In₁₇NbMo₂TcO₃₆ (P1, #1) | DFT (r2SCAN) (remark: the magnetic order is undecided) | magnetic moment: 0.05 μB per atom
Hf6SnO13 (P-1) | DFT (r2SCAN) | magnetic moment: 0.00 μB per atom
beryllium phosphide (P-4m2, #115) | DFT (r2SCAN) | magnetic moment: 0.00 μB per atom
Re₅RuN₂ (Pmm2, #25) | DFT (r2SCAN) | magnetic moment: 0.00 μB per atom
GdY2In3O9 (P63cm) | DFT (r2SCAN) (remark: the magnetic order is undecided) | magnetic moment: 0.47 μB per atom
Ag2Hg2SiS5 (C2) | DFT (r2SCAN) | magnetic moment: 0.00 μB per atom
LiZnAlAs₂ (P-4m2, #115) | hybrid DFT (HSE06) | magnetic moment: 0.00 μB per atom
Ta2NbC3 (P63/mmc) | DFT (r2SCAN) | magnetic moment: 0.00 μB per atom
Ba₄Nb₆O₁₃ (I4mm, #107) | DFT (r2SCAN) | magnetic moment: 0.04 μB per atom
Sc₂Ta₂W₃Re₂ (I4/mmm, #139) | r²SCAN+rVV10 | magnetic moment: 0.00 μB per atom
gamma-GaSe (R3m) | HSE06+D3 | magnetic moment: 0.00 μB per atom
α-Rh₂As | DFT (r2SCAN) | magnetic moment: 0.00 μB per atom